Computed values

PBEsol gives polar orthorhombic (Pca21) HfO2 with Ga on 9.38% of the cation sites and V on 9.38% of the cation sites (stress-free, one quasi-random Hf26Ga3V3O64 cell) (remark: not checked against measurements) a mean optical permittivity of 5.49.

LDA gives monoclinic HfO₂ (space group P21/c) in which yttrium substitutes for 12.5% of the cations, filling one by one consecutive cation layers normal to b of the polar phase, and 3.12% of the oxygen sites are left empty to compensate (relaxed lattice, Hf₂₈Y₄O₆₂ simulation cell) (remark: not checked against measurements) a mean optical permittivity of 4.85.